DFT results

otherwise H-covered Si(110), band of the antisymmetric deformation of SiH3 bonded to Si (2 modes per cell) at the reacting site after the step Si2H6(g) → Si2H5* + H* (at two bonded surface atoms (bare Si and bare Si)), 1.3 nm² cell by DFT-PBEsol (remark: not checked against measurements; the product may have lower forms; rough, from few k-points) => absolute IR intensity A per cell (E ∥ surface, both directions summed) 68 km/mol
α-cristobalite SiO2(101) with 4.9 NH2 per nm², band of the symmetric N-H stretch of weakly hydrogen-bonded NH2 bonded to Si (the lower in wavenumber of 2 such; 4 modes per cell) at the reacting site before the step N-H* + HfCl4 → N-HfCl3* + HCl, 1.6 nm² cell by DFT-PBEsol (remark: not checked against measurements; one of several forms of this termination; rough, from few k-points) => absolute IR intensity A per cell (E ∥ surface, both directions summed) 1800 km/mol